Computed values

r2SCAN meta-GGA gives Ti7TaN8 (Fm-3m) an unscreened free-electron (Drude) plasma energy of 7.86 eV, an energy of the lowest-lying plasmon of 2.95 eV, a spectral width of the transmission window above the plasmon of 0.00 eV, a −ε′/ε″ (633 nm) of 4.8, a solar-weighted absorptance of an optically thick sample of 19 % and a T_lum (film thickness 10 nm) of 66 %.
HSE06 hybrid DFT predicts that In2SBr (C2/m) has a calculated bandgap energy of 1.8 eV.
r2SCAN meta-GGA gives Ir2Ga (P2/m) a stiffness coefficient c46 of 16.6 GPa.
r2SCAN+U gives FeIn2AlO6 (R3) a calculated minimum direct band gap of 2.83 eV.
r2SCAN+U+rVV10 gives CsFe2GeI8 (P1) a main component Vzz of the EFG tensor at Cs of -5.36 ×10²¹ V/m², a Cs quadrupolar asymmetry parameter ηQ of 0.78, a magnitude of e²qQ/h at the Cs site of 0.444 MHz, a highest nuclear quadrupole resonance frequency of cesium of 0.089 MHz, a main component Vzz of the EFG tensor at Ge of -1.67 ×10²¹ V/m² and a Ge quadrupolar asymmetry parameter ηQ of 0.93.
r2SCAN meta-GGA predicts that Na1.5Li1.5ScF6 garnet has a bulk-to-shear modulus ratio of 1.95, a compressional wave velocity of 5.22 km s⁻¹, a transverse wave speed cT of 2.88 km s⁻¹, an average sound velocity of 3.21 km s⁻¹, a Debye temperature θD of 415 K and a κL,min of 1.2 W/m-K.
r2SCAN + spin-orbit coupling gives ordered K1.5Li0.5Se (Ibam) a valence-band spin splitting of 0.00 meV, a k-linear spin-splitting coefficient of the valence band of 0.00 eV Å, a conduction-band spin splitting of 0.00 meV and a CB spin-splitting coefficient α of 0.00 eV Å.
r2SCAN meta-GGA gives TmScGe2O7 (C2) (remark: 4f levels left out) an E above hull of 15 meV/atom and a density of 5.51 g/cm³.